Simulation summary

Crystal, Space group, Case, Method, Remark, Result
HfZrO4, Pc, "F on O's site next to Ta on Hf's site, polar orthorhombic phase, Hf and Zr in alternate (001) planes, charge -1, spin 1/2, on the O site with 2 Hf and 2 Zr at a mean 2.19 Å, about C1 symmetry", r²SCAN on HSE06 geometries, this charge is never the stable one, net unpaired spin on all fluorine atoms combined 0.00 electrons; net unpaired spin on all hafnium atoms combined 0.05 electrons; net unpaired spin on all oxygen atoms combined 0.27 electrons; net unpaired spin on all tantalum atoms combined 0.55 electrons; net unpaired spin on all zirconium atoms combined 0.13 electrons
A-La2O3, -, "complex of F incorporated on the O sublattice and Hf incorporated on the La sublattice, q = -1, S = 1/2, 6-fold coordinated O site with a mean La–O distance of 2.73 Å, approximate C1 symmetry", DD-PBE0 on HSE06 geometries, the cell is far too small for this state, net unpaired spin on all fluorine atoms combined 0.00 electrons; net unpaired spin on all hafnium atoms combined 0.00 electrons; net unpaired spin on all lanthanum atoms combined 0.55 electrons; net unpaired spin on all oxygen atoms combined 0.45 electrons